DFT results

| formula | symmetry | system | method | remark | result |
|---|---|---|---|---|---|
| monoclinic Fe2Co5Ni5 | C2/m | - | GGA-PBEsol | - | bulk modulus 229 GPa |
| monoclinic KTi2PbO6 | C2/c | - | GGA-PBEsol | - | calculated band gap 0.00 eV |
| rhombohedral H4MnBi3NS6 | R3 | - | GGA-PBEsol | without LO-TO splitting | top optical phonon 3194 cm-1 |
| orthorhombic NbCo | Pnma | - | HISS | - | volume 13.6 Å³/atom |
| orthorhombic La2NiCuSi4 | Amm2 | - | MACE-MPA-0 (machine-learned potential) | without LO-TO splitting | top optical phonon 338 cm-1 |
| C2H4O2SSe | Pc | at 6 GPa | rVV10 | - | calculated smallest direct gap 2.757 eV |
| cubic K3MoO4 | I-43m | - | GGA-PBEsol | - | energy of formation -1.79 eV/atom |
| Na3CrH6 | C2/m | -1% biaxial strain in the (001) plane | HSE | - | onset of strong absorption (10 per μm) 5.340 eV; reflectance at 589 nm 7.977 %; refractive index at 589 nm 1.787; extinction coefficient at 589 nm 0.000; refractive index at 193 nm 2.036; extinction coefficient at 193 nm 1.246 |
| tetragonal Ga2Te5 (digallium pentatelluride) | I4/m | applied [001]–[100] shear of +2.25% | r²SCAN | doubtful | hole mass (harmonic mean over directions) 0.471 m_e |
| tetragonal Sr6CTeCl6 | P4/mmm | - | GAM | - | shear modulus (Hill average) 17.62 GPa; Young's modulus (Hill average) 44.11 GPa; elastic constant C11 66.61 GPa; elastic constant C12 10.20 GPa; elastic constant C13 11.12 GPa; elastic constant C33 68.66 GPa |
| monoclinic In2AlPAs2 | Pm | +1% strain applied along the [001] axis | r²SCAN | - | hole mass (harmonic mean over directions) 0.155 m_e; energy relative to the unstrained cell 0.915 meV/atom; uniaxial stress, positive in tension 1.157 GPa |
| thortveitite-type scandium pyrogermanate | C2/m | under an applied pressure of 3 GPa | CHGNet 0.3.0+D3(BJ) (machine-learned potential) | - | volume 12.3 Å³/atom |
| triclinic C20H10N2 | P-1 | under an applied pressure of 4.5 GPa | TASK | - | calculated band gap 0.84 eV |
| Na4MgSi2Se6 | C2 | -2% uniaxial strain along [100] | r²SCAN | doubtful | hole mass (harmonic mean over directions) 1.353 m_e |
| monoclinic NbWCu2Al4 | C2 | - | r²SCAN | - | energy of formation -0.11 eV/atom |
| hexagonal Ba2Cu2PAs | P-6m2 | ε_biax = +3% in the (10-10) plane | GGA-PBEsol | - | density of states within about 0.2 eV of the Fermi level 0.199 states/eV per atom; energy relative to the unstrained cell 14.91 meV/atom; mean in-plane stress, positive in tension 3.384 GPa |